According to r²SCAN, Cu8O7 in Cm, no. 8 (at 300 K) has a frequency at 50% cumulative lattice thermal conductivity of 56 1/cm and a frequency at 90% cumulative lattice thermal conductivity of 123 1/cm. At the r2SCAN+rVV10 level, Ca4As2Te in Fd-3m, no. 227 (at 600 K) shows a frequency at 50% cumulative lattice thermal conductivity of 38 1/cm and a frequency at 90% cumulative lattice thermal conductivity of 107 1/cm. According to r2SCAN+rVV10, ScAsS3 in Pnma, no. 62 (at 300 K) has a frequency at 50% cumulative lattice thermal conductivity of 61 1/cm and a frequency at 90% cumulative lattice thermal conductivity of 154 1/cm. According to r²SCAN, ZnS in P63mc (at 300 K) has a frequency at 50% cumulative lattice thermal conductivity of 62 1/cm and a frequency at 90% cumulative lattice thermal conductivity of 107 1/cm. According to r²SCAN, Al5Bi3S12 in Ia-3d, no. 230 (at 300 K) has a frequency at 50% cumulative lattice thermal conductivity of 51 1/cm and a frequency at 90% cumulative lattice thermal conductivity of 283 1/cm. At the r²SCAN level, AlZnON in Pca21, no. 29 (at 600 K) shows a frequency at 50% cumulative lattice thermal conductivity of 68 1/cm and a frequency at 90% cumulative lattice thermal conductivity of 234 1/cm. At the r²SCAN level, AgLaOSe in P4/nmm, no. 129 (at 300 K) shows a frequency at 50% cumulative lattice thermal conductivity of 118 1/cm and a frequency at 90% cumulative lattice thermal conductivity of 375 1/cm. At the r2SCAN+U level, Fe2O5Te in P21/c, no. 14 (at 300 K) shows a frequency at 50% cumulative lattice thermal conductivity of 52 1/cm and a frequency at 90% cumulative lattice thermal conductivity of 144 1/cm. At the r²SCAN level, BeLiSb in P63mc, no. 186 (at 300 K) shows a frequency at 50% cumulative lattice thermal conductivity of 80 1/cm and a frequency at 90% cumulative lattice thermal conductivity of 109 1/cm. At the r2SCAN+rVV10 level, scandium(III) telluride (Sc2Te3) in R-3, no. 148 (at 300 K) shows a frequency at 50% cumulative lattice thermal conductivity of 39 1/cm and a frequency at 90% cumulative lattice thermal conductivity of 80 1/cm. At the r2SCAN+U level, HfCoLa2O6 in P21/c, no. 14 (at 600 K) shows a frequency at 50% cumulative lattice thermal conductivity of 47 1/cm and a frequency at 90% cumulative lattice thermal conductivity of 167 1/cm. According to r2SCAN+U, V2Ga4O9 in P-3c1, no. 165 (at 300 K) has a frequency at 50% cumulative lattice thermal conductivity of 82 1/cm and a frequency at 90% cumulative lattice thermal conductivity of 202 1/cm. According to r²SCAN, TiNaKO3 in C2/c, no. 15 (at 300 K) has a frequency at 50% cumulative lattice thermal conductivity of 74 1/cm and a frequency at 90% cumulative lattice thermal conductivity of 437 1/cm. According to r²SCAN, NZP-type RbTi2P3O12 (at 600 K) has a frequency at 50% cumulative lattice thermal conductivity of 157 1/cm and a frequency at 90% cumulative lattice thermal conductivity of 411 1/cm. According to r²SCAN, GaZrSbO6 in P42nm (at 300 K) has a frequency at 50% cumulative lattice thermal conductivity of 79 1/cm and a frequency at 90% cumulative lattice thermal conductivity of 221 1/cm. At the r²SCAN level, Ba3YPtRuO9 in C2/m (at 300 K) shows a frequency at 50% cumulative lattice thermal conductivity of 51 1/cm and a frequency at 90% cumulative lattice thermal conductivity of 208 1/cm. At the r²SCAN level, La2ZnO4 in Pnma (at 600 K) shows a frequency at 50% cumulative lattice thermal conductivity of 40 1/cm and a frequency at 90% cumulative lattice thermal conductivity of 129 1/cm. At the r2SCAN+rVV10 level, K3P11 in Pbcn, no. 60 (at 300 K) shows a frequency at 50% cumulative lattice thermal conductivity of 23 1/cm and a frequency at 90% cumulative lattice thermal conductivity of 51 1/cm. At the r²SCAN level, ScYSe3 in Pnma, no. 62 (at 300 K) shows a frequency at 50% cumulative lattice thermal conductivity of 47 1/cm and a frequency at 90% cumulative lattice thermal conductivity of 166 1/cm. At the r2SCAN+U level, CoGeRuO6 in P-31c, no. 163 (at 600 K) shows a frequency at 50% cumulative lattice thermal conductivity of 79 1/cm and a frequency at 90% cumulative lattice thermal conductivity of 204 1/cm. According to r²SCAN, ordered Hf0.5Ti0.5N in P4/mmm, no. 123 (at 600 K) has a frequency at 50% cumulative lattice thermal conductivity of 114 1/cm and a frequency at 90% cumulative lattice thermal conductivity of 181 1/cm. At the r2SCAN+rVV10 level, Sr3US6 in R-3c (at 600 K) shows a frequency at 50% cumulative lattice thermal conductivity of 37 1/cm and a frequency at 90% cumulative lattice thermal conductivity of 177 1/cm. According to r²SCAN, Bi2Ba5O10 in Cc, no. 9 (at 300 K) has a frequency at 50% cumulative lattice thermal conductivity of 28 1/cm and a frequency at 90% cumulative lattice thermal conductivity of 346 1/cm. At the r2SCAN+rVV10 level, InLaTe2 in Amm2, no. 38 (at 300 K) shows a frequency at 50% cumulative lattice thermal conductivity of 52 1/cm and a frequency at 90% cumulative lattice thermal conductivity of 101 1/cm.